K$_{4}$ZnAs$_{2}$ (R$\bar{3}$m) by HSE03 -> computed energy gap 1.27 eV
Y$_{6}$Au$_{5}$Sn (Cmmm), neutral antisite Sn on the Au sublattice (SnAu) (site 2 of 3), 36-atom cell, from the pure elements by optPBE-vdW (remark: doubtful: it includes the strain energy of another functional's geometry) -> E$_{f}$ 0.72 eV